First-principles data

orthorhombic Co5Al [#65] by r2SCAN -> single-crystal elastic constant C44 57.9 GPa, single-crystal elastic constant C55 160 GPa, single-crystal elastic constant C66 156 GPa
rhombohedral La2Au6Ga3 [#167] by r2SCAN -> density of states at the Fermi energy including spin-orbit interaction 0.48 per eV per atom
monoclinic C8H10K2O10 [#14] by r2SCAN+rVV10 -> CBM effective mass 10.00 m_e
tetragonal BaCa2Bi2O7 [#139] by r2SCAN -> fraction of daylight transmitted by a 10-nm-thick film 88 %, width of the hyperbolic region 0.54 eV, mean ε2 over 800–2500 nm (interband only, no Drude term) 3.1
PaHTeS [R3m] by r2SCAN+rVV10 -> Te-site V_zz -1.68 ×10²¹ V/m², η of the EFG at Te 0.00, S-site V_zz 0.62 ×10²¹ V/m², η of the EFG at S 0.00, magnitude of e²qQ/h at the S site 1.03 MHz, maximum sulfur nuclear quadrupole resonance (NQR) frequency 0.516 MHz
rhombohedral Li2SrCaBr6 [#146] by r2SCAN+rVV10 -> computed E_g (direct) 5.33 eV
SrCa3Pt [Cmmm] by r2SCAN -> interband ε_2 at 0.5 eV 79, interband ε_2 at 0.75 eV 43, interband ε_2 at 1 eV 29, interband ε_2 at 1.25 eV 19, interband ε_2 at 1.5 eV 13, interband ε_2 at 2 eV 7.1
Rb2CoSe2 [Ibam] by r2SCAN+rVV10 -> Rb-site V_zz -2.68 ×10²¹ V/m², η of the EFG at Rb 0.57, magnitude of e²qQ/h at the Rb site 8.64 MHz, maximum rubidium nuclear quadrupole resonance (NQR) frequency 4.55 MHz, Co-site V_zz -1.58 ×10²¹ V/m², η of the EFG at Co 0.87